Calculated properties

Within DFT-HSE06, In4GaP2Sb3 [R3m] (-2% biaxial strain in the (0001) plane) is found to have an energy relative to the unstrained cell of 8.862 meV/atom and a mean in-plane stress, positive in tension of -2.439 GPa. Al3NAs2 [I-4m2] (+4.5% biaxial strain in the (001) plane) was studied in DFT-r2SCAN, where its energy relative to the unstrained cell equals 33.27 meV/atom and its mean in-plane stress, positive in tension equals 6.569 GPa.